Calculated properties

Within r2SCAN+rVV10, the (1-10) surface of Te2O3F2 (P-1) (ending in O over O and TeF, from the bulk band edges) is found to have a conduction band minimum below the vacuum level of 2.87 eV.
The (010) surface of Rb2S3 (Cmc21) (ending in S over 2 S, from the bulk band edges) was studied in DFT-HSE06, where its conduction band minimum below the vacuum level equals 2.79 eV.
a Ba3ZnO4(0001) slab (R-3c) (a half layer of O termination above Ba3ZnO3, from the bulk band edges) was studied in DFT-r2SCAN, where its conduction band minimum below the vacuum level equals 0.48 eV.
a SrAgTeF(102) slab (P4/nmm) (AgF termination above Te, from the bulk band edges) was studied in DFT-r2SCAN, where its conduction band minimum below the vacuum level equals 2.51 eV.
a SrBi2O6(10-10) slab (P-31m) (a half layer of SrO2 termination above Bi, from the bulk band edges) was studied in DFT-HSE06, where its conduction band minimum below the vacuum level equals 4.87 eV.
Within DFT-HSE06, the (001) surface of BaSr2O3 (Immm) (ending in half a plane of BaO over Sr, from the bulk band edges) is found to have a conduction band minimum below the vacuum level of -0.04 eV.
The (0001) surface of Mg3Ta6O11 (P-3m1) (ending in Mg over 3 O, from the bulk band edges) was studied in DFT-HSE06, where its conduction band minimum below the vacuum level equals 2.39 eV.
The (11-20) surface of SnGe7Te8 (R3m) (ending in half a plane of Ge4Te4 over SnGe3Te4, from the bulk band edges) was studied in r2SCAN+rVV10, where its conduction band minimum below the vacuum level equals 4.04 eV.
Within DFT-r2SCAN, a delafossite SmCuO2(11-20) slab (SmCuO2 termination above SmCuO2, from the bulk band edges) (remark: 4f levels left out) is found to have a conduction band minimum below the vacuum level of 1.41 eV.
Within DFT-HSE06, the (100) surface of CaTi2O5 (Pbam) (ending in 2 O over Ca and TiO2, from the bulk band edges) is found to have a conduction band minimum below the vacuum level of 3.79 eV.
The (011) surface of K(H2SO4)(HSO4) (P21/c) (2 O termination above H, from the bulk band edges) was studied in DFT-HSE06, where its conduction band minimum below the vacuum level equals 1.09 eV.
a weberite-type Na2NiCrF7(011) slab (F (out of 3 F) termination above F, from the bulk band edges) was studied in r2SCAN+U, where its conduction band minimum below the vacuum level equals 4.00 eV.